First-principles data

Q: What does r2SCAN give for MgNiAl5 (Pmmn)?
A: The volume per atom is 16.1 Å³/atom.

Task: estimate the r2SCAN result for TaFe2C (I4/mmm).
Answer: volume per atom 11.9 Å³/atom

Q: What does r2SCAN+rVV10 give for Sc4As3 (P4/nmm) (remark: the magnetic order is undecided)?
A: The maximum on-site magnetic moment is 0.34 μ_B, the Js is 0.04 T, the modulus of the electron spin polarization P(EF) is 29 % and the ferromagnetic stabilization energy relative to the lowest competing magnetic order is 0.0 meV per magnetic atom.

Task: estimate the r2SCAN result for ScIn2N3 (Cm).
Answer: ρ_calc 6.12 g/cm3, energy above the lowest-energy combination of other phases 104 meV/atom and cohesive energy Ec 4.55 eV/atom

Q: What does r2SCAN give for LuFe4Si2 (Pnnm) (no spin)?
A: The formation enthalpy is -0.12 eV/atom.

Task: estimate the r2SCAN result for Sr3Cu2O4 (Cmcm).
Answer: volume per atom 15.0 Å³/atom

Task: estimate the r2SCAN result for RbKBa5MgFe4W2O19 (P63mc).
Answer: maximum on-site magnetic moment 3.73 μ_B, Js 0.00 T and ferromagnetic stabilization energy relative to the lowest competing magnetic order -436 meV per magnetic atom

Q: What does r2SCAN+rVV10 give for Sc2SnTe5 (Cm) (no spin)?
A: The formation enthalpy is -0.95 eV/atom.